{"compound": "Fe2BP3O12 (10-12) surface", "space_group": "P6_3/m", "system": "O-terminated, with half a layer of O, half a layer of O, half a layer of O, P, P, Fe and 2 O beneath", "method": "r2SCAN+U", "occupied surface-state energy relative to the VBM [eV]": 1.42, "bulk CBM minus lowest unoccupied surface-state energy [eV]": 0.31, "isotropic surface stress f (tensile positive) [N/m]": 0.5}
{"compound": "CuCdAlTe3", "space_group": "Cm", "system": "Te-site vacancy, Wyckoff position 2a (0.83, 0, 0.61)", "method": "DD-RSH-CAM", "trap level E_t − E_v (2+/0) [eV]": 0.28, "trap depth E_c − E_t (2+/0) [eV]": 1.60, "trap level E_t − E_v (0/1-) [eV]": 1.45, "trap depth E_c − E_t (0/1-) [eV]": 0.43, "trap level E_t − E_v (1-/2-) [eV]": 1.56, "trap depth E_c − E_t (1-/2-) [eV]": 0.33}